Task: estimate the DFT (r2SCAN) result for trigonal MgInCoCl6 [No. 149].
Answer: density ρ 3.034 g/cm3, mean nearest-neighbour distance 2.384 angstrom, unit-cell edge length a 6.196 angstrom, cell parameter along the c axis 6.763 angstrom and mean distance d_avg of the 6 nearest atoms from the Co site 2.272 angstrom

Q: What does hybrid DFT (HSE06) give for trigonal CsHgScF6 [No. 149]?
A: The density ρ is 4.246 g/cm3, the mean nearest-neighbour distance is 2.178 angstrom, the unit-cell edge length a is 5.975 angstrom, the cell parameter along the c axis is 6.229 angstrom and the mean distance d_avg of the 6 nearest atoms from the Sc site is 2.034 angstrom.

Q: What does DFT (r2SCAN) give for tetragonal Au3Bi [No. 139]?
A: The density ρ is 16.26 g/cm3, the mean nearest-neighbour distance is 3.062 angstrom, the unit-cell edge length a is 4.330 angstrom, the cell parameter along the c axis is 8.715 angstrom and the mean distance d_avg of the 12 nearest atoms from the Au site is 3.068 angstrom.

Task: estimate the DFT (PBEsol) result for K2NaSmCl6 [Fm-3m].
Answer: density ρ 2.572 g/cm3, mean nearest-neighbour distance 2.869 angstrom, unit-cell edge length a 10.62 angstrom and mean distance d_avg of the 12 nearest atoms from the K site 3.756 angstrom

Q: What does DFT (r2SCAN) give for rhombohedral ordered MnCo2Sn0.75Si0.25 [No. 166]?
A: The density ρ is 8.864 g/cm3, the mean nearest-neighbour distance is 2.461 angstrom, the unit-cell edge length a is 4.140 angstrom, the cell parameter along the c axis is 40.72 angstrom and the mean distance d_avg of the 8 nearest atoms from the Sn site is 2.564 angstrom.

Task: estimate the DFT (PBEsol) result for rhombohedral CoAg [No. 166] (antiferromagnetic order between adjacent (10-11) planes).
Answer: density ρ 10.14 g/cm3 and mean nearest-neighbour distance 2.626 angstrom

Task: estimate the r2SCAN+D3(BJ) result for P2S3 [P21/m].
Answer: density ρ 2.619 g/cm3, mean nearest-neighbour distance 2.176 angstrom, unit-cell edge length a 7.340 angstrom, unit cell dimension b 3.460 angstrom, cell parameter along the c axis 7.894 angstrom and conventional unit cell angle β 90.40 degrees

Q: What does DFT (r2SCAN) give for trigonal Ti9Hg3CN2 [No. 164]?
A: The density ρ is 8.159 g/cm3, the mean nearest-neighbour distance is 2.259 angstrom, the unit-cell edge length a is 5.905 angstrom, the cell parameter along the c axis is 7.228 angstrom and the mean distance d_avg of the 12 nearest atoms from the Hg site is 2.952 angstrom.

Task: estimate the DFT (PBEsol) result for Ti10Mn8FeNi [I4/mmm].
Answer: density ρ 6.757 g/cm3, mean nearest-neighbour distance 2.535 angstrom, unit-cell edge length a 4.158 angstrom, cell parameter along the c axis 29.36 angstrom and mean distance d_avg of the 8 nearest atoms from the Ni site 2.566 angstrom

Q: What does DFT (r2SCAN) give for cubic HfRhAgSn [No. 216]?
A: The density ρ is 11.81 g/cm3, the mean nearest-neighbour distance is 2.852 angstrom, the unit-cell edge length a is 6.586 angstrom and the mean distance d_avg of the 8 nearest atoms from the Hf site is 2.852 angstrom.

Q: What does DFT (r2SCAN) give for rhombohedral ordered LaAl0.5Ga0.5O3 [No. 148]?
A: The density ρ is 6.884 g/cm3, the mean nearest-neighbour distance is 2.021 angstrom, the unit-cell edge length a is 5.451 angstrom, the cell parameter along the c axis is 13.23 angstrom and the mean distance d_avg of the 6 nearest atoms from the Ga site is 1.977 angstrom.

Task: estimate the DFT (r2SCAN) result for trigonal Mo2CrRuN4 [No. 156] (P3m1-type order, 9% pairs of dissimilar atoms).
Answer: density ρ 8.650 g/cm3 and mean nearest-neighbour distance 2.061 angstrom